* cubic cobalt metal (Co) [Fm-3m, no. 225], free-standing (100) nanofilm (thickness 0.52 nm), thickness of 3 atomic planes: RPBE on rescaled PBEsol geometries (remark: this method missed its lab check on elements' work functions) work function 4.43 eV
* pseudomorphic Rh on Ta(100), 3 monolayers: r2SCAN+rVV10 work function 4.17 eV, shortest distance from the first layer to substrate Ta 2.67 Å, Bader charge per atom of the first layer -0.75 e, magnitude of the top layer's Hirshfeld spin moment per atom 0.00 μB, top layer's d-band centre relative to the Fermi level -1.59 eV
* pseudomorphic Mg on TiN(111), with a full layer of O in the places of the next N, 2 monolayers: r2SCAN+rVV10 (remark: an idealized termination) work function 3.97 eV, shortest distance from the first layer to substrate O 2.15 Å, magnitude of the top layer's Hirshfeld spin moment per atom 0.00 μB
* layer of adsorbed CO on Si-terminated HfSi(210) (lattice parameters b < c < a), 1.07 nm² surface supercell: rev-vdW-DF2 (remark: a forced packing, past saturation) work function (15.0 per nm²) 6.36 eV, mean Bader charge per adsorbate (15.0 per nm²) -0.38 e
* bare Cu(111), full inhibitor layer of (diethylamino)trimethylsilane (bound by SiMe3(NEt2) → SiC7H18N* + ½ H2), 1.48 nm² cell, 1.3 molecules per nm²: r2SCAN+rVV10 (remark: the full layer is unfavourable at 200 °C and 100 Pa; this layer may not form) work function 2.98 eV
* bare Al(110) following sulfur adsorption, 4.4 × 10¹⁴ cm⁻² S added, surface unit cell of 0.90 nm²: rev-vdW-DF2//r2SCAN+rVV10 (remark: a rebuilt layer, which a real surface needn't reach; r2SCAN+rVV10 missed its lab check on level shifts) work function 4.41 eV, change in work function from the unmodified surface 0.15 eV
* Os on Au(111) in pseudomorphic registry, 2-ML overlayer: r2SCAN+rVV10 work function 5.13 eV, shortest distance from the first layer to substrate Au 2.84 Å, Bader charge per atom of the first layer 0.17 e, magnitude of the top layer's Hirshfeld spin moment per atom 0.00 μB, top layer's d-band centre relative to the Fermi level -1.76 eV
* overlayer of NH3 species on the ScSi(010) slab terminated by both Sc and Si atoms (bulk axes c < a < b), 1.16 nm² surface supercell: rev-vdW-DF2 work function (0.9 per nm²) 2.50 eV, mean Bader charge per adsorbate (0.9 per nm²) -0.02 e, work function (3.4 per nm²) 2.31 eV, mean Bader charge per adsorbate (3.4 per nm²) -0.12 e